LiBr (Pm-3m) / PBE+D3(BJ) / formation energy -1.56 eV per atom; vs observed: LiBr (Fm-3m): formation enthalpy = -83.7 kcal/mol (single crystal, 298 K)
ordered Sn0.25Si0.75O2 (Immm) / PBEsol / density 5.122 g/cm³ / mean distance to the nearest neighbour 1.804 Å / lattice constant a 5.661 Å / lattice constant b 6.058 Å / lattice constant c 6.257 Å / mean distance from the Sn site to its 6 nearest neighbours 1.998 Å
W3Nb2C2N3 (P-6m2), (0001) in-plane biaxial strain of -1% / RPBE / density of states within about 0.2 eV of the Fermi level 0.277 states/eV per atom
ordered CdI1.5Cl0.5 (R-3m), (0001) in-plane biaxial strain of +0.8% / PBEsol+D3(BJ) (remark: doubtful) / hole mass (harmonic mean over directions) 0.653 m_e
AuScC (P63mc) / PBE / density 9.184 g/cm³ / mean distance to the nearest neighbour 2.340 Å / lattice constant a 3.799 Å / lattice constant c 7.347 Å / mean distance from the C site to its 10 nearest neighbours 2.809 Å
HfSi5N8 (Pm) / GFN1-xTB (tight binding) / hole mass (harmonic mean over directions) 2.494 m_e
Y6ScInN8 (C2/m), +4.5% uniaxial strain along [100] / SevenNet-0 (machine-learned potential) / energy relative to the unstrained cell 21.34 meV/atom / uniaxial stress, positive in tension 11.02 GPa
TiCu2MgO4 (P-6m2) / WC (remark: doubtful: it includes the strain energy of another functional's geometry) / formation energy -1.66 eV per atom